Simulation summary

Q: What does r²SCAN give for Zr3NbGa2C2 (space group P-3m1, #164) (P-3m1 order with 17% unlike pairs)?
A: The volume is 16.3 Å³/atom.

Q: What does EAM (force field) give for Fe2Co3Pt (space group P-3m1, #164) (-2.4% uniaxial strain along [0001])?
A: The volume is 11.3 Å³/atom.

Q: What does r2SCAN+D3(BJ) give for hafnium trisulphide (space group Cmcm, #63) (+1% biaxial strain in the (010) plane)?
A: The volume is 21.0 Å³/atom.

Task: estimate the PBEsol result for Sr3Mg2Bi4 (space group C2/m, #12).
Answer: volume 32.6 Å³/atom

Task: estimate the PBEsol result for PbGe9 (space group I-4m2) (-0.5% biaxial strain in the (100) plane).
Answer: volume 24.3 Å³/atom

Q: What does PET-MAD-S 1.6 (machine-learned potential) give for AgCu3 (space group C2/m, #12) (-1.2% biaxial strain in the (001) plane)?
A: The volume is 12.9 Å³/atom.

Q: What does PBEsol give for Ag2Pt2Ga (space group Immm, #71)?
A: The volume is 16.9 Å³/atom.

Q: What does r²SCAN give for CoIr3 (space group Pm-3m, #221) (-1.2% biaxial strain in the (001) plane)?
A: The volume is 13.2 Å³/atom.

Task: estimate the PBEsol result for BaAu2AlSn (space group P4/nmm, #129) (at 0.5 GPa).
Answer: volume 23.7 Å³/atom

Q: What does PBEsol give for LaScAl4 (space group Pmma, #51)?
A: The volume is 19.8 Å³/atom.

Task: estimate the MACE-MPA-0 (machine-learned potential) result for NbCo4Al3 (space group I4/mmm) (+1% biaxial strain in the (001) plane).
Answer: volume 12.5 Å³/atom

Q: What does PBEsol give for Co3Pd (space group P63/mmc) (no spin)?
A: The volume is 11.2 Å³/atom.